Calculated properties

- an adlayer of NH2 on Al-terminated θ-CuAl2(001), 1.46 nm² cell: r2SCAN+rVV10//rev-vdW-DF2 (remark: not checked against measurements) mean reaction energy per adsorbate for forming the adlayer from NH$_3$(g) and H$_2$(g), at 0.7 nm⁻² -1.50 eV, mean reaction energy per adsorbate for forming the adlayer from NH$_3$(g) and H$_2$(g), at 2.7 nm⁻² -1.33 eV, mean reaction energy per adsorbate for forming the adlayer from NH$_3$(g) and H$_2$(g), at 5.5 nm⁻² -1.18 eV
- isolated neutral Se–Rb diatomic system, lowest electronic state found, positive when Rb carries the partial positive charge: scalar-relativistic r2SCAN dipole moment at a separation of 1.3 Å 0.41 D, dipole moment at a separation of 1.4 Å 0.42 D, dipole moment at a separation of 1.5 Å 0.02 D, dipole moment at a separation of 1.6 Å -1.18 D, dipole moment at a separation of 1.8 Å 3.14 D, dipole moment at a separation of 2 Å 5.54 D
- gas-phase reaction YCp2(OiPr) → YCp2 + OiPr: ωB97M(2)//PBE0-D3(BJ) (remark: not checked against measurements) ΔH$_{diss}$(298 K) of the bond 485.7 kJ mol⁻¹
- cyclo[C(CH$_2$CH$_3$)CH$_2$CH$_2$CH$_2$CH$_2$]_ads → cyclo[C(CH$_2$CH$_3$)CH$_2$CH$_2$CH$_2$CH]_ads + H_ads at the ruthenium (10$\bar{1}$1) surface: harmonic transition-state theory on rev-vdW-DF2 (remark: this method missed its lab check on barriers) log10(k$_f$/s⁻¹) at 200 °C 13.0, log10(k$_f$/s⁻¹) at 300 °C 13.1, log10(k$_f$/s⁻¹) at 400 °C 13.1, log10 of the backward rate constant in site⁻¹ s⁻¹ at 300 °C and unit coverages 5.9